Computed values

clean monoclinic ZrO2(001) slab, surface Zr atom (bonded to 6 O; 0.9 Å below the adsorbate-free surface's top heavy atom) beside reacted acetylacetone (enol) (split into C5H7O2 (on Zr) and H (on O)), adsorbate coverage of 0.93 per nm² by r²SCAN on r²SCAN+rVV10 geometries (remark: the surface is metastable, as it has a lower form; other products may be lower) -> atoms-in-molecules (AIM) charge on Zr in the ground state 2.64 e, Bader charge of Zr with the core hole (hole charge included) 2.69 e